First-principles data

At the DFT (LDA) level, the (010) surface of Ta2O5 (Cmmm) (13.0 Å film) shows a CBM depth below vacuum of 5.06 eV. Measurements on Ta2O5 (phase not stated) find an electron affinity of 3.3 eV.